crystal & system & method & remark & stable charge state across the a-InGaZn4O7 band gap [e] \\
\hline
Al_Zn-H complex near the a-HfO2/a-InGaZn4O7 interface & 2.3 Å into the amorphous InGaZn4O7 from interface 1 & HISS & one site in one model; shallow levels aren't counted & 2 \\
a-Al2O3/a-InGaZn4O7 interface with a nearby oxygen vacancy & 3.0 Å into the amorphous Al2O3 from interface 1, at a site bonded to 3 Al & HSE & one site in one model; shallow levels aren't counted; the defect moves or rebonds away from this site; a lower structure may be missing & 2 \\